First-principles data

When gaseous ReO(NH2) (name: amidooxorhenium) is calculated with ωB97M-V//ωB97X-D3(BJ), the contribution of rhenium 6s atomic orbitals to the molecular orbital that loses an electron on vertical ionization is 48 %, the contribution of rhenium 5d atomic orbitals to the molecular orbital that loses an electron on vertical ionization is 45 %, the contribution of oxygen 2p atomic orbitals to the molecular orbital that loses an electron on vertical ionization is 4 % and the rms radius of the hole orbital for vertical ionization is 1.5 Å.
We ran ωB97M-V//ωB97X-D3(BJ) on gaseous ReBr (name: rhenium monobromide) (remark: a ground state's spin is unsure) and found that its contribution of rhenium 6s atomic orbitals to the molecular orbital that loses an electron on vertical ionization is 39 %, its contribution of bromine 4p atomic orbitals to the molecular orbital that loses an electron on vertical ionization is 30 %, its contribution of rhenium 5d atomic orbitals to the molecular orbital that loses an electron on vertical ionization is 17 %, its weight of the vertical-ionisation hole orbital outside the span of the occupied free-atom shells is 12 % and its rms radius of the hole orbital for vertical ionization is 2.1 Å.
When gaseous Re(OH) (name: hydroxorhenium) is calculated with ωB97M-V//ωB97X-D3(BJ), the contribution of rhenium 6s atomic orbitals to the molecular orbital that loses an electron on vertical ionization is 80 %, the contribution of rhenium 5d atomic orbitals to the molecular orbital that loses an electron on vertical ionization is 18 % and the rms radius of the hole orbital for vertical ionization is 1.8 Å.
When gaseous ReF (name: rhenium monofluoride) is calculated with ωB97M-V//ωB97X-D3(BJ) (remark: a ground state's spin is unsure), the contribution of rhenium 6s atomic orbitals to the molecular orbital that loses an electron on vertical ionization is 83 %, the contribution of rhenium 5d atomic orbitals to the molecular orbital that loses an electron on vertical ionization is 15 % and the rms radius of the hole orbital for vertical ionization is 1.7 Å.
We ran ωB97M-V//ωB97X-D3(BJ) on gaseous ReI (name: rhenium monoiodide) (remark: a ground state's spin is unsure) and found that its contribution of rhenium 6s atomic orbitals to the molecular orbital that loses an electron on vertical ionization is 37 %, its contribution of iodine 5p atomic orbitals to the molecular orbital that loses an electron on vertical ionization is 36 %, its contribution of rhenium 5d atomic orbitals to the molecular orbital that loses an electron on vertical ionization is 14 %, its weight of the vertical-ionisation hole orbital outside the span of the occupied free-atom shells is 11 % and its rms radius of the hole orbital for vertical ionization is 2.2 Å.